Crystal	Symmetry	Case	Functional	Result	experiment
Ba$_{2}$ScSnO$_{6}$	Fm-3m	-	HSE06	electronic DOS in a window of about ±0.4 eV centered on the Fermi energy 0.595 states/eV per atom	-
Zn3S2Se	P3m1	(11-20) surface, 7.7 Å film	r2SCAN	average nearest-neighbour interatomic distance 2.297 Å; distance between the top and bottom atomic planes of the slab 6.435 Å; smallest interatomic separation 2.256 Å	-
Sc3ZrGa12	P4/mmm	-	HSE06	electronic DOS in a window of about ±0.4 eV centered on the Fermi energy 0.306 states/eV per atom	-
ScFe$_{4}$Al$_{8}$	I4/mmm	neutral vacancy on the Al sublattice (V$_\text{Al}$) (14-fold site), 26-atom supercell	PBEsol	electronic DOS in a window of about ±0.4 eV centered on the Fermi energy 0.644 states/eV per atom; spin polarization ratio near the Fermi energy -24.57 %; net spin magnetisation per cell 9.951 μ_B; largest local magnetic moment (spin contribution) 1.452 μ_B	-
MnP-type PtSi(001) slab	-	5.9 Å thick film	r2SCAN	work function φ 4.80 eV	PtSi (Pnma): work function = 5.4 eV (300 K)
W5Ag	Cmmm	(010) surface, 13.9 Å film	r2SCAN	electronic DOS in a window of about ±0.2 eV centered on the Fermi energy 0.899 states/eV per atom	-
CaAu$_{2}$Zn$_{2}$Ga$_{2}$	R-3m	-	PET-OMat-S (machine-learned potential)	formation energy -0.38 eV atom⁻¹	-
La$_{4}$Cd$_{2}$Zn$_{2}$Sb$_{3}$PO$_{4}$	Fmm2	-	PBEsol	average distance between P and its 4 nearest neighbours 2.594 Å	-